Computed values

When an O atom (bonded to 2 Ga and 1 Zn; 3.70 Å from the defect) at interstitial H (charge +1; as a hydroxyl; nearest metals In at 2.4 Å, Zn at 2.5 Å, Zn at 2.6 Å, In at 2.6 Å and Ga at 2.7 Å) in InGaZnO4 in the amorphous state is calculated with HSE06 on r2SCAN geometries (remark: such values missed their lab check; a learned potential made the glass), the quadrupole coupling C_Q of ¹⁷O is 4.30 MHz. When an O atom (bonded to 1 Ga and 2 Zn at 1.83 to 1.92 Å) in amorphous Ga-Zn-O with Ga:Zn = 1:5 (quenched structure 2, no defects) is calculated with r2SCAN meta-GGA (remark: such values missed their lab check; a learned potential made the glass), the quadrupole coupling C_Q of ¹⁷O is 4.71 MHz and the field-gradient asymmetry η is 0.54. When an O atom (bonded to 1 In, 1 Ga and 1 Zn; 2.75 Å from the defect) at an O vacancy (charge +2; the missing O was bonded to 2 In, 1 Ga and 1 Zn; nearest metals Zn at 2.0 Å, In at 2.3 Å, In at 2.4 Å, Ga at 2.5 Å and Ga at 2.7 Å) in amorphous oxide with a metal composition of In:Ga:Zn = 4:2:3 is calculated with r2SCAN meta-GGA (remark: such values missed their lab check; a learned potential made the glass), the quadrupole coupling C_Q of ¹⁷O is 4.85 MHz and the field-gradient asymmetry η is 0.05. When an O atom (bonded to 1 In, 1 Ga and 1 Zn at 1.83 to 2.06 Å) in amorphous oxide with a metal composition of In:Ga:Zn = 1:3:2 (quenched structure 3, no defects) is calculated with LAK on r2SCAN geometries (remark: such values missed their lab check; a learned potential made the glass), the quadrupole coupling C_Q of ¹⁷O is 4.39 MHz. We ran HSE06 on r2SCAN geometries on an O atom (bonded to 2 Ga and 1 Zn; 3.82 Å from the defect) (the higher in coupling of 2 such) at interstitial H (charge +1; as a hydroxyl; nearest metals Zn at 2.3 Å, Zn at 2.5 Å, Zn at 2.5 Å, In at 2.6 Å and Ga at 2.7 Å) in amorphous oxide with a metal composition of In:Ga:Zn = 1:1:4 (remark: such values missed their lab check; a learned potential made the glass) and found that its quadrupole coupling C_Q of ¹⁷O is 5.12 MHz. We ran LAK on r2SCAN geometries on an O atom (bonded to 2 Ga and 2 Zn at 1.92 to 2.03 Å) in amorphous In-Ga-Zn oxide (In:Ga:Zn = 1:3:6) (defect-free, quenched sample 3) (remark: such values missed their lab check; a learned potential made the glass) and found that its quadrupole coupling C_Q of ¹⁷O is -1.88 MHz. When an O atom (bonded to 2 In and 1 Zn at 1.96 to 2.34 Å) in amorphous In-Ga-Zn oxide (In:Ga:Zn = 3:1:2) (defect-free, quenched sample 3) is calculated with HSE06 on r2SCAN geometries (remark: such values missed their lab check; a learned potential made the glass; the sign means little, as η is near 1), the quadrupole coupling C_Q of ¹⁷O is -5.02 MHz. We ran HSE06 on r2SCAN geometries on an O atom (bonded to 4 In; 3.98 Å from the defect) (the higher in coupling of 2 such) at an O vacancy holding one H (charge +1; as H on metal; the missing O was bonded to 3 In; nearest metals In at 2.3 Å, In at 2.7 Å, In at 2.8 Å, In at 2.8 Å and In at 3.6 Å) in amorphous In2O3 (remark: such values missed their lab check; a learned potential made the glass) and found that its quadrupole coupling C_Q of ¹⁷O is 2.05 MHz. When an O atom (bonded to 1 In and 2 Ga; to 2 In and 2 Ga without the defect; 2.91 Å from the defect) at interstitial H (charge +1; as a hydroxyl; nearest metals Ga at 2.5 Å, Ga at 2.5 Å, In at 2.6 Å, Ga at 2.7 Å and In at 3.1 Å) in amorphous oxide with a metal composition of In:Ga:Zn = 2:2:1 is calculated with r2SCAN meta-GGA (remark: such values missed their lab check; a learned potential made the glass), the quadrupole coupling C_Q of ¹⁷O is 5.10 MHz and the field-gradient asymmetry η is 0.88. We ran LAK on r2SCAN geometries on an O atom (bonded to 4 In; 3.24 Å from the defect) at an O vacancy (charge 0; the missing O was bonded to 1 In, 1 Ga and 1 Zn; nearest metals Ga at 1.5 Å, Zn at 1.7 Å, In at 2.4 Å, Zn at 3.2 Å and In at 3.7 Å) in amorphous oxide with a metal composition of In:Ga:Zn = 5:1:6 (remark: such values missed their lab check; a learned potential made the glass) and found that its quadrupole coupling C_Q of ¹⁷O is 3.32 MHz. We ran HSE06 on r2SCAN geometries on an O atom (bonded to 4 Zn; 3.74 Å from the defect) at an O vacancy holding one H (charge +1; as H on metal; the missing O was bonded to 2 Ga and 1 Zn; nearest metals Ga at 1.7 Å, Zn at 2.9 Å, Ga at 3.0 Å, Zn at 3.4 Å and Zn at 3.4 Å) in amorphous Ga-Zn-O with Ga:Zn = 1:2 (remark: such values missed their lab check; a learned potential made the glass) and found that its quadrupole coupling C_Q of ¹⁷O is 4.61 MHz. We ran r2SCAN meta-GGA on an O atom (bonded to 1 In and 2 Ga; to 2 In and 2 Ga without the defect; 2.62 Å from the defect) at interstitial H (charge +1; as a hydroxyl; nearest metals Ga at 2.4 Å, In at 2.5 Å, Ga at 2.5 Å, In at 2.5 Å and In at 2.6 Å) in amorphous In-Ga oxide (In:Ga = 3:1) (remark: such values missed their lab check; a learned potential made the glass; the structure isn't a minimum in HSE06) and found that its quadrupole coupling C_Q of ¹⁷O is 4.70 MHz and its field-gradient asymmetry η is 0.58. We ran LAK on r2SCAN geometries on an O atom (bonded to 4 In; 3.81 Å from the defect) at an O vacancy holding one H (charge +1; as H on metal; the missing O was bonded to 2 In and 2 Ga; nearest metals Ga at 2.1 Å, In at 2.2 Å, In at 2.2 Å, Ga at 2.4 Å and In at 3.5 Å) in amorphous oxide with a metal composition of In:Ga:Zn = 3:2:1 (remark: such values missed their lab check; a learned potential made the glass; the sign means little, as η is near 1) and found that its quadrupole coupling C_Q of ¹⁷O is -1.82 MHz. We ran r2SCAN meta-GGA on an O atom (bonded to 1 In and 2 Zn; 3.20 Å from the defect) at interstitial H (charge -1; as a hydroxyl; nearest metals Zn at 2.3 Å, In at 2.5 Å, In at 2.8 Å, Zn at 2.8 Å and Ga at 3.1 Å) in amorphous oxide with a metal composition of In:Ga:Zn = 1:1:2 (remark: such values missed their lab check; a learned potential made the glass; it may ionize in a larger cell; metals trap two of the electrons, and in HSE06 such forms are almost never as stable as charge +1; includes a lasting rearrangement of the glass) and found that its quadrupole coupling C_Q of ¹⁷O is 2.85 MHz and its field-gradient asymmetry η is 0.89. When an O atom (neighbours Ga at 1.83 Å (which has 4 O), Ga at 1.86 Å (3 O), In at 2.21 Å (6 O); 2.3 Å from the defect) at an O vacancy (charge 0; the missing O was bonded to 3 Ga; nearest metals Ga at 1.6 Å, Ga at 1.7 Å, Ga at 2.4 Å, Ga at 2.8 Å and Ga at 3.2 Å) in amorphous In-Ga-Zn oxide (In:Ga:Zn = 1:4:1) is calculated with r2SCAN meta-GGA (remark: such values missed their lab check; a learned potential made the glass), the quadrupole coupling C_Q of ¹⁷O is 7.12 MHz and the field-gradient asymmetry η is 0.27. We ran LAK on r2SCAN geometries on an O atom (bonded to 1 Ga and 3 Zn; 3.20 Å from the defect) at an O vacancy holding two H (charge 0; as two H on metals; the missing O was bonded to 2 Ga and 2 Zn; nearest metals Ga at 1.9 Å, Zn at 2.3 Å, Zn at 2.7 Å, Zn at 3.0 Å and Ga at 3.0 Å) in amorphous Ga-Zn-O with Ga:Zn = 1:1 (remark: such values missed their lab check; a learned potential made the glass) and found that its quadrupole coupling C_Q of ¹⁷O is 1.84 MHz. When an O atom (bonded to 1 In, 1 Ga and 1 Zn; 3.00 Å from the defect) at an O vacancy (charge 0; the missing O was bonded to 1 Ga and 3 Zn; nearest metals Zn at 1.5 Å, Zn at 1.6 Å, Zn at 1.6 Å, Ga at 2.7 Å and In at 3.5 Å) in amorphous oxide with a metal composition of In:Ga:Zn = 1:2:1 is calculated with r2SCAN meta-GGA (remark: such values missed their lab check; a learned potential made the glass), the quadrupole coupling C_Q of ¹⁷O is 5.31 MHz and the field-gradient asymmetry η is 0.27. We ran HSE06 on r2SCAN geometries on an O atom (bonded to 2 In and 1 Ga at 1.84 to 2.29 Å) in amorphous oxide with a metal composition of In:Ga:Zn = 5:1:3 (quenched structure 1, no defects) (remark: such values missed their lab check; a learned potential made the glass) and found that its quadrupole coupling C_Q of ¹⁷O is -3.24 MHz. We ran r2SCAN meta-GGA on an O atom (bonded to 2 Ga and 1 Zn; 2.86 Å from the defect) at interstitial H (charge -1; as a hydroxyl; nearest metals Ga at 2.3 Å, Ga at 2.4 Å, Ga at 2.4 Å, Ga at 2.9 Å and Ga at 3.0 Å) in amorphous Ga-Zn oxide (Ga:Zn = 5:1) (remark: such values missed their lab check; a learned potential made the glass; metals trap two of the electrons, and in HSE06 such forms are almost never as stable as charge +1) and found that its quadrupole coupling C_Q of ¹⁷O is 4.84 MHz and its field-gradient asymmetry η is 0.35. When an O atom (bonded to 2 In and 1 Ga; 2.87 Å from the defect) at an O vacancy holding one H (charge -1; as H on metal; the missing O was bonded to 1 In, 1 Ga and 2 Zn; nearest metals In at 1.9 Å, Ga at 1.9 Å, Zn at 2.4 Å, Zn at 2.4 Å and Zn at 3.4 Å) in amorphous In-Ga-Zn oxide (In:Ga:Zn = 2:1:3) is calculated with LAK on r2SCAN geometries (remark: such values missed their lab check; a learned potential made the glass; it may ionize in a larger cell; metals trap two of the electrons, and in HSE06 such forms are almost never as stable as charge +1), the quadrupole coupling C_Q of ¹⁷O is 4.10 MHz. We ran LAK on r2SCAN geometries on an O atom (bonded to 2 In and 1 Ga; 3.92 Å from the defect) at an O vacancy (charge +2; the missing O was bonded to 1 In and 2 Ga; nearest metals Ga at 2.1 Å, In at 2.1 Å, Ga at 2.2 Å, Ga at 2.6 Å and Ga at 3.4 Å) in amorphous In-Ga-O with In:Ga = 1:2 (remark: such values missed their lab check; a learned potential made the glass; includes a lasting rearrangement of the glass) and found that its quadrupole coupling C_Q of ¹⁷O is 5.00 MHz. When an O atom (bonded to 3 Ga; 2.73 Å from the defect) at interstitial H (charge +1; as a hydroxyl; nearest metals Ga at 2.3 Å, Ga at 2.6 Å, Ga at 2.6 Å, Ga at 2.7 Å and Ga at 2.9 Å) in amorphous In-Ga oxide (In:Ga = 1:5) is calculated with LAK on r2SCAN geometries (remark: such values missed their lab check; a learned potential made the glass), the quadrupole coupling C_Q of ¹⁷O is 5.43 MHz. When an O atom (bonded to 2 In and 1 Zn at 1.91 to 2.05 Å) in amorphous In-Zn oxide (In:Zn = 1:1) (defect-free, quenched sample 1) is calculated with r2SCAN with semicore states (remark: such values missed their lab check; a learned potential made the glass), the quadrupole coupling C_Q of ¹⁷O is 5.20 MHz. When an O atom (bonded to 1 In, 1 Ga and 1 Zn; 3.30 Å from the defect) at an O vacancy (charge 0; the missing O was bonded to 2 In and 2 Zn; nearest metals In at 1.8 Å, Zn at 2.0 Å, Zn at 2.1 Å, In at 2.4 Å and Zn at 3.2 Å) in amorphous oxide with a metal composition of In:Ga:Zn = 3:1:1 is calculated with r2SCAN meta-GGA (remark: such values missed their lab check; a learned potential made the glass), the quadrupole coupling C_Q of ¹⁷O is -3.34 MHz and the field-gradient asymmetry η is 0.80. We ran LAK on r2SCAN geometries on an O atom (bonded to 3 In and 1 Zn at 2.01 to 2.36 Å) in amorphous oxide with a metal composition of In:Ga:Zn = 10:1:1 (quenched structure 1, no defects) (remark: such values missed their lab check; a learned potential made the glass) and found that its quadrupole coupling C_Q of ¹⁷O is -2.61 MHz. We ran r2SCAN meta-GGA on an O atom (bonded to 1 In and 3 Zn; 3.04 Å from the defect) at interstitial H (charge -1; as H on metal; nearest metals In at 1.9 Å, In at 2.0 Å, Zn at 3.1 Å, Zn at 3.2 Å and In at 3.3 Å) in amorphous oxide with a metal composition of In:Ga:Zn = 2:1:2 (remark: such values missed their lab check; a learned potential made the glass; the structure isn't a minimum in HSE06; usually not the lowest form at this charge) and found that its quadrupole coupling C_Q of ¹⁷O is 1.03 MHz and its field-gradient asymmetry η is 0.46. When an O atom (of a hydroxyl; neighbours In at 2.13 Å (which has 6 O), In at 2.22 Å (6 O); H at 0.991 Å; 0.99 Å from the defect) at interstitial H (charge -1; as a hydroxyl; nearest metals In at 2.6 Å, Zn at 2.7 Å, In at 2.7 Å, In at 2.7 Å and Zn at 2.8 Å) in amorphous In-Zn-O with In:Zn = 2:1 is calculated with r2SCAN meta-GGA (remark: such values missed their lab check; a learned potential made the glass; it may ionize in a larger cell; metals trap two of the electrons, and in HSE06 such forms are almost never as stable as charge +1), the quadrupole coupling C_Q of ¹⁷O is -4.65 MHz and the field-gradient asymmetry η is 0.27. When an O atom (bonded to 3 In and 1 Zn; to 2 In, 1 Ga and 1 Zn without the defect; 2.71 Å from the defect) at an O vacancy (charge +2; the missing O was bonded to 3 In and 1 Zn; nearest metals In at 2.2 Å, In at 2.2 Å, In at 2.4 Å, Zn at 2.9 Å and In at 3.6 Å) in amorphous oxide with a metal composition of In:Ga:Zn = 2:1:1 is calculated with LAK on r2SCAN geometries (remark: such values missed their lab check; a learned potential made the glass; includes a lasting rearrangement of the glass), the quadrupole coupling C_Q of ¹⁷O is 1.92 MHz. When an O atom (bonded to 3 In and 1 Zn; 2.66 Å from the defect) at an O vacancy holding two H (charge 0; as two H on metals; the missing O was bonded to 1 In and 3 Zn; nearest metals Zn at 2.0 Å, Zn at 2.1 Å, In at 2.4 Å, Zn at 2.6 Å and Zn at 2.6 Å) in amorphous In-Zn oxide (In:Zn = 1:5) is calculated with LAK on r2SCAN geometries (remark: such values missed their lab check; a learned potential made the glass), the quadrupole coupling C_Q of ¹⁷O is 2.76 MHz. When an O atom (bonded to 1 In and 3 Ga; 3.92 Å from the defect) at an O vacancy holding one H (charge +1; as H on metal; the missing O was bonded to 2 In and 1 Ga; nearest metals Ga at 1.9 Å, In at 2.0 Å, In at 2.1 Å, Ga at 3.4 Å and In at 3.6 Å) in amorphous In-Ga-O with In:Ga = 2:1 is calculated with LAK on r2SCAN geometries (remark: such values missed their lab check; a learned potential made the glass), the quadrupole coupling C_Q of ¹⁷O is 2.37 MHz.